DFT results

gaseous PCl2(NEt2)⁺, doublet, cation of: dichloro(diethylamino)phosphine by ωB97X-D3(BJ) (remark: the ion is at best metastable) -> distance from central P to ligand Cl 1.976 angstrom, phosphorus–nitrogen distance 1.639 angstrom, angle Cl-P-Cl 108 deg, θ_Cl-P-N 108 deg